Simulation summary

An interstitial H atom next to an interstitial H atom in baddeleyite-type HfO₂ (total magnetization (μB): 0 for q = 0, 1 for q = -1) was studied in HSE (remark: one charge is never the lowest (negative U); one vibration describes it poorly; the host also self-traps holes; such values missed their lab check), where its 0 K emission peak width (FWHM) for capture of a VBM hole by the -1 charge state equals 0.66 eV.
Within HISS, a carbon divacancy in 4H-CSi (C(k) and C(k) sites, total magnetization 1 μ_B (q = -1) and 0 μ_B (q = -2)) (remark: such values missed their lab check) is found to have a 0 K emission peak width (FWHM) for capture of a VBM hole by the -2 charge state of 0.37 eV.